At the phonons alone in PBEsol, at 300 K level, trigonal Sn<sub>2</sub>Cs [P-3m1] shows an electron mean free path at room temperature of 3.7 nm.

At the phonons alone in PBEsol, at 300 K level, tetragonal CuNiCaSi<sub>2</sub> [I-4m2] shows an electron mean free path at room temperature of 8.6 nm.

At the phonons alone in PBEsol, at 300 K level, RbRh2P2 [I4/mmm] shows an electron mean free path at room temperature of 13.0 nm.

At the phonons alone in PBEsol, at 300 K level, trigonal ZnMo<sub>2</sub>Ti<sub>3</sub> [P-3m1] shows an electron mean free path at room temperature of 2.9 nm.

According to phonons alone in PBEsol, at 300 K, orthorhombic Al<sub>2</sub>Ba<sub>2</sub>GeSi [Imm2] has an electron mean free path at room temperature of 2.3 nm.

According to phonons alone in PBEsol, at 300 K, orthorhombic Zr<sub>2</sub>CaN<sub>3</sub> [Immm] has an electron mean free path at room temperature of 6.9 nm.

At the phonons alone in r²SCAN, at 300 K level, hexagonal Sc<sub>2</sub>CI [P6<sub>3</sub>/mmc] shows an electron mean free path at room temperature of 3.2 nm.

According to phonons alone in PBEsol, at 300 K, trigonal Ta<sub>2</sub>N [P-3m1] has an electron mean free path at room temperature of 7.3 nm.

At the phonons alone in r²SCAN, at 300 K level, Zr3Pb [I4/mmm] shows an electron mean free path at room temperature of 2.7 nm.

According to phonons alone in PBEsol, at 300 K, hexagonal Sn<sub>2</sub>Ni<sub>3</sub>Li [P6/mmm] has an electron mean free path at room temperature of 14.6 nm.

According to phonons alone in PBEsol, at 300 K, tetragonal PdLi<sub>3</sub>H<sub>3</sub> [P4/mmm] has an electron mean free path at room temperature of 30.7 nm.

At the phonons alone in r²SCAN, at 300 K level, tetragonal AuPdLi<sub>2</sub> [P4/mmm] shows an electron mean free path at room temperature of 27.9 nm.

At the phonons alone in PBEsol, at 300 K level, cubic AlRh<sub>2</sub>Sc [Fm-3m] shows an electron mean free path at room temperature of 55.0 nm.

At the phonons alone in PBEsol, at 300 K level, LuMgNiIn4 [P4/mmm] shows an electron mean free path at room temperature of 14.8 nm.

At the phonons alone in r²SCAN, at 300 K level, LiPt [P-6m2] shows an electron mean free path at room temperature of 25.8 nm.

At the phonons alone in PBEsol, at 300 K level, tetragonal Mg<sub>2</sub>BaSi<sub>2</sub> [I4/mmm] shows an electron mean free path at room temperature of 10.0 nm.

According to phonons alone in PBEsol, at 300 K, θ-Ga<sub>2</sub>Cu has an electron mean free path at room temperature of 14.1 nm.

At the phonons alone in r²SCAN, at 300 K level, tetragonal AuTh<sub>2</sub> [I4/mcm] shows an electron mean free path at room temperature of 2.5 nm.

At the phonons alone in PBEsol, at 300 K level, tetragonal InAg<sub>5</sub>Li<sub>2</sub> [P4/mmm] shows an electron mean free path at room temperature of 20.3 nm.

According to phonons alone in PBEsol, at 300 K, tetragonal AlGa<sub>2</sub>Li [P4/mmm] has an electron mean free path at room temperature of 13.1 nm.

At the phonons alone in PBEsol, at 300 K level, orthorhombic Ni<sub>2</sub>La<sub>2</sub>I [Ama2] shows an electron mean free path at room temperature of 3.1 nm.

At the phonons alone in PBEsol, at 300 K level, cubic Bi<sub>2</sub>Pd [Fm-3m] shows an electron mean free path at room temperature of 15.7 nm.

According to phonons alone in PBEsol, at 300 K, D022 Ga<sub>3</sub>Ta has an electron mean free path at room temperature of 17.9 nm.

According to phonons alone in PBEsol, at 300 K, rhombohedral SnTi<sub>3</sub>C<sub>2</sub> [R3m] has an electron mean free path at room temperature of 17.5 nm.

At the phonons alone in PBEsol, at 300 K level, NiAs-type CoSb shows an electron mean free path at room temperature of 9.2 nm.

At the phonons alone in PBEsol, at 300 K level, hexagonal Cu<sub>2</sub>Ba<sub>2</sub>I [P-6m2] shows an electron mean free path at room temperature of 4.5 nm.

According to phonons alone in PBEsol, at 300 K, tetragonal MgLi<sub>5</sub>Si<sub>2</sub> [P-4m2] has an electron mean free path at room temperature of 12.7 nm.

According to phonons alone in PBEsol, at 300 K, rhombohedral HgPd<sub>3</sub>KS<sub>2</sub> [R-3m] has an electron mean free path at room temperature of 26.4 nm.

At the phonons alone in PBEsol, at 300 K level, orthorhombic ZrHfSi<sub>2</sub> [Amm2] shows an electron mean free path at room temperature of 20.3 nm.

According to phonons alone in PBEsol, at 300 K, orthorhombic NiY [Cmcm] has an electron mean free path at room temperature of 6.2 nm.

At the phonons alone in PBEsol, at 300 K level, tetragonal Pd<sub>4</sub>LiH<sub>3</sub> [I-4m2] shows an electron mean free path at room temperature of 13.5 nm.

At the phonons alone in PBEsol, at 300 K level, rhombohedral Hf<sub>2</sub>BBi [R-3m] shows an electron mean free path at room temperature of 4.8 nm.